DFT results

MgBeHg₄S₆ (Cm, monoclinic) was studied in r2SCAN, where its conduction-band effective mass equals 0.15 m_0.
Within HSE06, chalcopyrite CuBSe₂ is found to have a conduction-band effective mass of 0.39 m_0.
CH₃N₃O₂Se (P-1, triclinic) (keeping the CH₃N₃O₂S lattice) was studied in r2SCAN+D3(BJ)-ATM, where its conduction-band effective mass equals 3.51 m_0.
Within LDA, SrAl₂TiO₆ (R32, rhombohedral) (keeping the SrAl₂ZrO₆ lattice) (remark: doubtful) is found to have a conduction-band effective mass of 1.50 m_0.
Cu₂SiSe₃ (P2₁/c, monoclinic) was studied in r2SCAN, where its conduction-band effective mass equals 0.17 m_0.
Within rVV10, C₆H₁₂Se₂ (P-1, triclinic) (pressure: 0.5 GPa) is found to have a conduction-band effective mass of 2.42 m_0.
LaMoN3 (P21/m) was studied in GAM, where its conduction-band effective mass equals 1.32 m_0.
Within MVS, Sr₂SnTe₃ (P-3m1, trigonal) is found to have a conduction-band effective mass of 0.40 m_0.
HgCd3Se2Te2 (P3m1) was studied in HSE06, where its conduction-band effective mass equals 0.07 m_0.
PbMnZnF₆ (P312, trigonal) was studied in PBEsol, where its conduction-band effective mass equals 0.59 m_0.
cesium hexafluoroiodate(V) (CsIF₆) (R-3m, rhombohedral) was studied in HSE06 (remark: doubtful), where its conduction-band effective mass equals 2.08 m_0.
Cs₂NpI₆ (Fm-3m, cubic) was studied in r2SCAN (remark: doubtful), where its conduction-band effective mass equals 2.68 m_0.
Within LDA, BaAlInPo₄ (P422, tetragonal) is found to have a conduction-band effective mass of 0.12 m_0.
corundum-type indium oxide (+2.25% [1-100]/[11-20] shear strain) was studied in PBEsol, where its conduction-band effective mass equals 0.15 m_0. Experimentally, unstrained In2O3 (Ia-3) has an electron mass of 0.3 m_e (crystalline).
Within r2SCAN, Sc6WO12 (R-3) (-1% uniaxial strain along [1-100]) (remark: doubtful) is found to have a conduction-band effective mass of 4.43 m_0.
Within HSE06+D3(BJ), C12H6Te6 (C2/c) is found to have a conduction-band effective mass of 1.46 m_0.
C4H20Cl6Ir2O6 (P-1) (-1.6% biaxial strain in the (001) plane) was studied in r2SCAN+D3(BJ)-ATM (remark: doubtful), where its conduction-band effective mass equals 4.14 m_0.
CdZn2Se2Te (P3m1) was studied in TASK, where its conduction-band effective mass equals 0.16 m_0.
NaClF (I4/mmm, tetragonal) was studied in LDA, where its conduction-band effective mass equals 0.87 m_0.
Within HSE06, Ag₂CuPO₄ (P1, triclinic) (uniaxially strained by +1.6% along [001]) is found to have a conduction-band effective mass of 0.64 m_0.
Within optB86b-vdW, helium (He) (Fm-3m, cubic) (pressure: 4.5 GPa) is found to have a conduction-band effective mass of 0.88 m_0.
Within r2SCAN+rVV10, ScGe₂SbTe₅ (P3m1, trigonal) (pressure: 1 GPa) is found to have a conduction-band effective mass of 0.21 m_0.
AlB₄P₅ (Imm2, orthorhombic) was studied in BEEF-vdW (remark: doubtful), where its conduction-band effective mass equals 0.33 m_0.
zinc aluminum selenide (ZnAl₂Se₄) (R-3m, rhombohedral) was studied in r2SCAN+D3(BJ), where its conduction-band effective mass equals 0.38 m_0.